Crystal & Space group & Case & Method & Result \\
\hline
Mg$_3$Y$_3$Au$_2$Cu & P31m, No. 157 & - & DFT-HSE06 & mean density of states in a window of roughly ±0.4 eV centred on E$_F$ 0.655 states/eV per atom \\
Na3Pt10Si5 & R32 & Ag substituting for Pt (site 1 of 3), 1 in 20 & DFT-HSE06 & mean density of states in a window of roughly ±0.4 eV centred on E$_F$ 0.228 states/eV per atom \\
FeCuGe$_4$ & Fmmm, No. 69 & Cr atom occupying a Fe lattice site, 1 in 4 & DFT-r2SCAN & mean density of states in a window of roughly ±0.4 eV centred on E$_F$ 0.437 states/eV per atom \\
FeNi$_2$ & P-62m, No. 189 & neutral Fe vacancy defect (site 2 of 2), 27-atom cell & BEEF-vdW & mean density of states in a window of roughly ±0.4 eV centred on E$_F$ 0.966 states/eV per atom; spin polarisation near the Fermi level -55.38 %; total magnetic moment per cell 32.93 Bohr magnetons; largest local magnetic moment (spin contribution) 2.923 Bohr magnetons \\